When an isolated [10-10] nanowire with a diameter of 0.43 nm, made of Co in P6_3/mmc, hexagonal (6 atoms per repeat, 300 K, current along the wire) is calculated with RPBE on rescaled PBEsol geometries (remark: not checked against measurements; a lower magnetic state may have been missed), the ballistic conductance is 2.57 G₀, the ballistic conductance per cross-sectional area is 1.30 ×10¹⁵ S/m², the ratio to the bulk's ballistic conductance per area is 1.26, the ratio to the bulk's conductivity (at the same constant relaxation time) is 1.63 and the share of the ballistic conductance in the majority spin channel is 58 %.
When an isolated [110] nanowire with a diameter of 0.95 nm, made of Al2 Cu1 in I4/mcm, tetragonal (42 atoms per repeat, as Al28Cu14, 300 K, current along the wire) is calculated with RPBE on rescaled r2SCAN geometries (remark: not checked against measurements), the ballistic conductance is 3.46 G₀, the ballistic conductance per cross-sectional area is 0.362 ×10¹⁵ S/m², the ratio to the bulk's ballistic conductance per area is 0.410 and the ratio to the bulk's conductivity (at the same constant relaxation time) is 0.173.
When an isolated [100] nanowire with a diameter of 0.79 nm, made of Ta in Im-3m, cubic (9 atoms per repeat, 300 K, current along the wire) is calculated with r²SCAN (remark: not checked against measurements; magnetic here, unlike the bulk, perhaps spuriously; functionals differ widely on its moments; its moments gain little, and may vanish with more k-points), the ballistic conductance (Fermi level shifted by -0.2 eV) is 8.33 G₀, the ballistic conductance (Fermi level shifted by -0.1 eV) is 9.56 G₀, the ballistic conductance (Fermi level shifted by +0.1 eV) is 9.83 G₀ and the ballistic conductance (Fermi level shifted by +0.2 eV) is 10.1 G₀.
We ran RPBE on rescaled r2SCAN geometries on an isolated [100] nanowire with a diameter of 1.52 nm, made of Nb in Im-3m, cubic (33 atoms per repeat, 300 K, current along the wire) (remark: not checked against measurements; functionals differ widely on its moments; its moments gain little, and may vanish with more k-points; the k-mesh may miscount a channel) and found that its ballistic conductance is 23.9 G₀, its ballistic conductance per cross-sectional area is 1.01 ×10¹⁵ S/m², its ratio to the bulk's ballistic conductance per area is 0.532 and its ratio to the bulk's conductivity (at the same constant relaxation time) is 0.339.
We ran PBEsol + non-self-consistent spin-orbit coupling on rescaled r2SCAN geometries on an isolated [100] nanowire with a diameter of 0.59 nm, made of Rh1 Si1 in P2_13, cubic (10 atoms per repeat, as Rh5Si5, 300 K, current along the wire) (remark: not checked against measurements; partly reconstructed from the ideal cut) and found that its ballistic conductance (Fermi level shifted by -0.2 eV) is 1.33 G₀, its ballistic conductance (Fermi level shifted by -0.1 eV) is 1.01 G₀, its ballistic conductance (Fermi level shifted by +0.1 eV) is 1.00 G₀ and its ballistic conductance (Fermi level shifted by +0.2 eV) is 1.01 G₀.
When a free-standing 1.68 nm diameter [111] nanowire of Al3Sc in Pm-3m (92 atoms per repeat, as Al69Sc23, 300 K, current along the wire) is calculated with r²SCAN (remark: not checked against measurements; the k-mesh may miscount a channel), the ballistic conductance (Fermi level shifted by -0.2 eV) is 6.46 G₀, the ballistic conductance (Fermi level shifted by -0.1 eV) is 5.72 G₀, the ballistic conductance (Fermi level shifted by +0.1 eV) is 5.45 G₀ and the ballistic conductance (Fermi level shifted by +0.2 eV) is 5.45 G₀.
We ran PBEsol + non-self-consistent spin-orbit coupling on rescaled r2SCAN geometries on an isolated [001] nanowire with a diameter of 0.76 nm, made of Pt1 Si1 in Pnma, orthorhombic (18 atoms per repeat, as Pt9Si9, 300 K, current along the wire) (remark: not checked against measurements; partly reconstructed from the ideal cut) and found that its ballistic conductance is 1.43 G₀, its ballistic conductance per cross-sectional area is 0.244 ×10¹⁵ S/m², its ratio to the bulk's ballistic conductance per area is 0.627 and its ratio to the bulk's conductivity (at the same constant relaxation time) is 0.313.
We ran PBEsol + non-self-consistent spin-orbit coupling on rescaled r2SCAN geometries on an isolated [111] nanowire with a diameter of 0.81 nm, made of Al1 Ru1 in Pm-3m, cubic (20 atoms per repeat, as Al10Ru10, 300 K, current along the wire) (remark: not checked against measurements; functionals differ widely on its moments) and found that its ballistic conductance (Fermi level shifted by -0.2 eV) is 2.82 G₀, its ballistic conductance (Fermi level shifted by -0.1 eV) is 2.19 G₀, its ballistic conductance (Fermi level shifted by +0.1 eV) is 3.27 G₀ and its ballistic conductance (Fermi level shifted by +0.2 eV) is 2.38 G₀.
We ran PBEsol on rescaled r2SCAN geometries on a free-standing 1.21 nm diameter [2-1-10] nanowire of MoP in P-6m2 (26 atoms per repeat, as Mo13P13, 300 K, current along the wire) (remark: not checked against measurements; functionals differ widely on its moments; the k-mesh may miscount a channel) and found that its ballistic conductance (Fermi level shifted by -0.2 eV) is 7.35 G₀, its ballistic conductance (Fermi level shifted by -0.1 eV) is 7.92 G₀, its ballistic conductance (Fermi level shifted by +0.1 eV) is 6.58 G₀ and its ballistic conductance (Fermi level shifted by +0.2 eV) is 5.64 G₀.
We ran GGA-PBEsol on an isolated [110] nanowire with a diameter of 1.95 nm, made of Pt in Fm-3m, cubic (55 atoms per repeat, 300 K, current along the wire) (remark: not checked against measurements; the k-mesh may miscount a channel) and found that its ballistic conductance (Fermi level shifted by -0.2 eV) is 52.6 G₀, its ballistic conductance (Fermi level shifted by -0.1 eV) is 53.5 G₀, its ballistic conductance (Fermi level shifted by +0.1 eV) is 45.4 G₀ and its ballistic conductance (Fermi level shifted by +0.2 eV) is 43.0 G₀.
We ran RPBE on rescaled r2SCAN geometries on an isolated [111] nanowire with a diameter of 0.45 nm, made of Al in Fm-3m, cubic (7 atoms per repeat, 300 K, current along the wire) (remark: not checked against measurements) and found that its ballistic conductance (Fermi level shifted by -0.2 eV) is 1.98 G₀, its ballistic conductance (Fermi level shifted by -0.1 eV) is 2.00 G₀, its ballistic conductance (Fermi level shifted by +0.1 eV) is 2.03 G₀ and its ballistic conductance (Fermi level shifted by +0.2 eV) is 2.53 G₀.
We ran r²SCAN on an isolated [110] nanowire with a diameter of 0.77 nm, made of P1 Ta1 in I4_1md, tetragonal (14 atoms per repeat, as Ta7P7, 300 K, current along the wire) (remark: not checked against measurements; partly reconstructed from the ideal cut) and found that its ballistic conductance is 2.38 G₀, its ballistic conductance per cross-sectional area is 0.394 ×10¹⁵ S/m², its ratio to the bulk's ballistic conductance per area is 7.29 and its ratio to the bulk's conductivity (at the same constant relaxation time) is 4.56.
When an isolated [100] nanowire with a diameter of 0.83 nm, made of Al1 Ir1 in Pm-3m, cubic (12 atoms per repeat, as Al6Ir6, 300 K, current along the wire) is calculated with r²SCAN (remark: not checked against measurements), the ballistic conductance (Fermi level shifted by -0.2 eV) is 6.12 G₀, the ballistic conductance (Fermi level shifted by -0.1 eV) is 6.87 G₀, the ballistic conductance (Fermi level shifted by +0.1 eV) is 6.02 G₀ and the ballistic conductance (Fermi level shifted by +0.2 eV) is 5.21 G₀.
We ran r²SCAN on an isolated [2-1-10] nanowire with a diameter of 0.81 nm, made of Os in P6_3/mmc, hexagonal (10 atoms per repeat, 300 K, current along the wire) (remark: not checked against measurements; magnetic here, unlike the bulk, perhaps spuriously; functionals differ widely on its moments; its moments gain little, and may vanish with more k-points) and found that its ballistic conductance is 8.90 G₀, its ballistic conductance per cross-sectional area is 1.35 ×10¹⁵ S/m², its ratio to the bulk's ballistic conductance per area is 1.15, its ratio to the bulk's conductivity (at the same constant relaxation time) is 0.703 and its share of the ballistic conductance in the majority spin channel is 52 %.
When an isolated [110] nanowire with a diameter of 1.34 nm, made of Ni1 Si2 in Fm-3m, cubic (41 atoms per repeat, as Ni14Si27, 300 K, current along the wire) is calculated with r²SCAN (remark: not checked against measurements), the ballistic conductance (Fermi level shifted by -0.2 eV) is 7.74 G₀, the ballistic conductance (Fermi level shifted by -0.1 eV) is 7.11 G₀, the ballistic conductance (Fermi level shifted by +0.1 eV) is 9.56 G₀ and the ballistic conductance (Fermi level shifted by +0.2 eV) is 9.96 G₀.
When an isolated [100] nanowire with a diameter of 0.79 nm, made of Al3 Ti1 in I4/mmm, tetragonal (D022 structure, 12 atoms per repeat, as Al9Ti3, 300 K, current along the wire) is calculated with r²SCAN (remark: not checked against measurements; magnetic here, unlike the bulk, perhaps spuriously), the ballistic conductance is 1.57 G₀, the ballistic conductance per cross-sectional area is 0.248 ×10¹⁵ S/m², the ratio to the bulk's ballistic conductance per area is 0.450, the ratio to the bulk's conductivity (at the same constant relaxation time) is 0.285 and the share of the ballistic conductance in the majority spin channel is 32 %.
When an isolated [100] nanowire with a diameter of 1.21 nm, made of Si2 Ti1 in Fddd, orthorhombic (with a the shortest axis and c the longest, 39 atoms per repeat, as Ti13Si26, 300 K, current along the wire) is calculated with r²SCAN (remark: not checked against measurements; partly reconstructed from the ideal cut), the ballistic conductance (Fermi level shifted by -0.2 eV) is 5.98 G₀, the ballistic conductance (Fermi level shifted by -0.1 eV) is 6.04 G₀, the ballistic conductance (Fermi level shifted by +0.1 eV) is 4.73 G₀ and the ballistic conductance (Fermi level shifted by +0.2 eV) is 4.92 G₀.
When an isolated [2-1-10] nanowire with a diameter of 0.47 nm, made of Pd2 Si1 in P-62m, hexagonal (8 atoms per repeat, as Pd5Si3, 300 K, current along the wire) is calculated with PBEsol + non-self-consistent spin-orbit coupling on rescaled r2SCAN geometries (remark: not checked against measurements; partly reconstructed from the ideal cut; functionals differ widely on its moments), the ballistic conductance is 1.50 G₀, the ballistic conductance per cross-sectional area is 0.672 ×10¹⁵ S/m², the ratio to the bulk's ballistic conductance per area is 1.92 and the ratio to the bulk's conductivity (at the same constant relaxation time) is 1.22.
We ran RPBE on rescaled r2SCAN geometries on an isolated [2-1-10] nanowire with a diameter of 1.21 nm, made of C1 W1 in P-6m2, hexagonal (32 atoms per repeat, as W16C16, 300 K, current along the wire) (remark: not checked against measurements; functionals differ widely on its moments; its moments gain little, and may vanish with more k-points) and found that its ballistic conductance (Fermi level shifted by -0.2 eV) is 6.16 G₀, its ballistic conductance (Fermi level shifted by -0.1 eV) is 6.66 G₀, its ballistic conductance (Fermi level shifted by +0.1 eV) is 8.02 G₀ and its ballistic conductance (Fermi level shifted by +0.2 eV) is 7.21 G₀.
We ran RPBE on rescaled r2SCAN geometries on a free-standing 0.56 nm diameter [010] nanowire of TiSi in Pnma (6 atoms per repeat, as Ti3Si3, 300 K, current along the wire) (remark: not checked against measurements) and found that its ballistic conductance is 1.41 G₀, its ballistic conductance per cross-sectional area is 0.440 ×10¹⁵ S/m², its ratio to the bulk's ballistic conductance per area is 1.74, its ratio to the bulk's conductivity (at the same constant relaxation time) is 1.17 and its share of the ballistic conductance in the majority spin channel is 6.0 %.
We ran r²SCAN on an isolated [001] nanowire with a diameter of 0.77 nm, made of Si2 W1 in I4/mmm, tetragonal (27 atoms per repeat, as W9Si18, 300 K, current along the wire) (remark: not checked against measurements; magnetic here, unlike the bulk, perhaps spuriously; not relaxed again in its lowest spin state; another spin state competes; the k-mesh may miscount a channel) and found that its ballistic conductance (Fermi level shifted by -0.2 eV) is 7.20 G₀, its ballistic conductance (Fermi level shifted by -0.1 eV) is 7.84 G₀, its ballistic conductance (Fermi level shifted by +0.1 eV) is 5.06 G₀ and its ballistic conductance (Fermi level shifted by +0.2 eV) is 4.39 G₀.
When an isolated [001] nanowire with a diameter of 1.28 nm, made of Mo1 Si2 in I4/mmm, tetragonal (75 atoms per repeat, as Mo25Si50, 300 K, current along the wire) is calculated with RPBE on rescaled r2SCAN geometries (remark: not checked against measurements; functionals differ widely on its moments; its moments gain little, and may vanish with more k-points; the k-mesh may miscount a channel), the ballistic conductance (Fermi level shifted by -0.2 eV) is 9.44 G₀, the ballistic conductance (Fermi level shifted by -0.1 eV) is 6.27 G₀, the ballistic conductance (Fermi level shifted by +0.1 eV) is 7.12 G₀ and the ballistic conductance (Fermi level shifted by +0.2 eV) is 6.54 G₀.
We ran r²SCAN on an isolated [100] nanowire with a diameter of 0.62 nm, made of W in Im-3m, cubic (6 atoms per repeat, 300 K, current along the wire) (remark: not checked against measurements; very sensitive to the Fermi level) and found that its ballistic conductance is 5.54 G₀, its ballistic conductance per cross-sectional area is 1.42 ×10¹⁵ S/m², its ratio to the bulk's ballistic conductance per area is 1.62 and its ratio to the bulk's conductivity (at the same constant relaxation time) is 0.876.
When an isolated [001] nanowire with a diameter of 0.47 nm, made of Ni1 Si1 in Pnma, orthorhombic (8 atoms per repeat, as Ni4Si4, 300 K, current along the wire) is calculated with r²SCAN (remark: not checked against measurements; magnetic here, unlike the bulk, perhaps spuriously), the ballistic conductance (Fermi level shifted by -0.2 eV) is 2.03 G₀, the ballistic conductance (Fermi level shifted by -0.1 eV) is 2.00 G₀, the ballistic conductance (Fermi level shifted by +0.1 eV) is 2.01 G₀ and the ballistic conductance (Fermi level shifted by +0.2 eV) is 2.18 G₀.
When an isolated [110] nanowire with a diameter of 0.98 nm, made of N1 Ti1 in Fm-3m, cubic (24 atoms per repeat, as Ti12N12, 300 K, current along the wire) is calculated with PBEsol on rescaled r2SCAN geometries (remark: not checked against measurements; a lower magnetic state may have been missed; very sensitive to the Fermi level), the ballistic conductance (Fermi level shifted by -0.2 eV) is 3.82 G₀, the ballistic conductance (Fermi level shifted by -0.1 eV) is 5.87 G₀, the ballistic conductance (Fermi level shifted by +0.1 eV) is 4.62 G₀ and the ballistic conductance (Fermi level shifted by +0.2 eV) is 5.17 G₀.
We ran RPBE on rescaled r2SCAN geometries on an isolated [100] nanowire with a diameter of 1.64 nm, made of As1 Ta1 in I4_1md, tetragonal (42 atoms per repeat, as Ta21As21, 300 K, current along the wire) (remark: not checked against measurements; partly reconstructed from the ideal cut; functionals differ widely on its moments; its moments gain little, and may vanish with more k-points; the k-mesh may miscount a channel) and found that its ballistic conductance (Fermi level shifted by -0.2 eV) is 4.41 G₀, its ballistic conductance (Fermi level shifted by -0.1 eV) is 4.19 G₀, its ballistic conductance (Fermi level shifted by +0.1 eV) is 4.53 G₀ and its ballistic conductance (Fermi level shifted by +0.2 eV) is 4.46 G₀.
When an isolated [10-10] nanowire with a diameter of 0.46 nm, made of N1 Ta1 in P-6m2, hexagonal (8 atoms per repeat, as Ta4N4, 300 K, current along the wire) is calculated with r²SCAN (remark: not checked against measurements; partly reconstructed from the ideal cut; gapped, so only thermal carriers conduct and the value is very unsure), the ballistic conductance is 0.000 G₀, the ballistic conductance per cross-sectional area is 0.000 ×10¹⁵ S/m², the ratio to the bulk's ballistic conductance per area is 0.0001 and the ratio to the bulk's conductivity (at the same constant relaxation time) is 0.000.
We ran r²SCAN on an isolated [111] nanowire with a diameter of 0.56 nm, made of Ag in Fm-3m, cubic (10 atoms per repeat, 300 K, current along the wire) (remark: not checked against measurements; partly reconstructed from the ideal cut) and found that its ballistic conductance (Fermi level shifted by -0.2 eV) is 3.00 G₀, its ballistic conductance (Fermi level shifted by -0.1 eV) is 3.00 G₀, its ballistic conductance (Fermi level shifted by +0.1 eV) is 3.00 G₀ and its ballistic conductance (Fermi level shifted by +0.2 eV) is 2.95 G₀.
When an isolated [110] nanowire with a diameter of 0.6 nm, made of Mo in Im-3m, cubic (8 atoms per repeat, 300 K, current along the wire) is calculated with PBEsol on rescaled r2SCAN geometries (remark: not checked against measurements; functionals differ widely on its moments; the k-mesh may miscount a channel), the ballistic conductance is 4.91 G₀, the ballistic conductance per cross-sectional area is 1.37 ×10¹⁵ S/m², the ratio to the bulk's ballistic conductance per area is 1.11 and the ratio to the bulk's conductivity (at the same constant relaxation time) is 0.297.
We ran PBEsol + non-self-consistent spin-orbit coupling on rescaled r2SCAN geometries on an isolated [110] nanowire with a diameter of 0.95 nm, made of Al1 Pt1 in P2_13, cubic (34 atoms per repeat, as Al17Pt17, 300 K, current along the wire) (remark: not checked against measurements; partly reconstructed from the ideal cut; very sensitive to the Fermi level) and found that its ballistic conductance is 1.30 G₀, its ballistic conductance per cross-sectional area is 0.141 ×10¹⁵ S/m², its ratio to the bulk's ballistic conductance per area is 0.706 and its ratio to the bulk's conductivity (at the same constant relaxation time) is 0.408.
We ran r²SCAN on a free-standing 0.49 nm diameter [0001] nanowire of Ru in P63/mmc (6 atoms per repeat, 300 K, current along the wire) (remark: not checked against measurements; magnetic here, unlike the bulk, perhaps spuriously) and found that its ballistic conductance is 3.89 G₀, its ballistic conductance per cross-sectional area is 1.58 ×10¹⁵ S/m², its ratio to the bulk's ballistic conductance per area is 0.942, its ratio to the bulk's conductivity (at the same constant relaxation time) is 0.718 and its share of the ballistic conductance in the majority spin channel is 38 %.
When an isolated [001] nanowire with a diameter of 0.78 nm, made of Al1 Ti1 in P4/mmm, tetragonal (indices of the four-atom cell, 12 atoms per repeat, as Al6Ti6, 300 K, current along the wire) is calculated with r²SCAN (remark: not checked against measurements; magnetic here, unlike the bulk, perhaps spuriously), the ballistic conductance (Fermi level shifted by -0.2 eV) is 3.85 G₀, the ballistic conductance (Fermi level shifted by -0.1 eV) is 2.02 G₀, the ballistic conductance (Fermi level shifted by +0.1 eV) is 3.05 G₀ and the ballistic conductance (Fermi level shifted by +0.2 eV) is 4.52 G₀.